Calculated properties

| Compound | Symmetry | Theory | Electron band mass [mₑ] |
|---|---|---|---|
| MgAsP | Pna2₁, orthorhombic | mBEEF | 0.52 |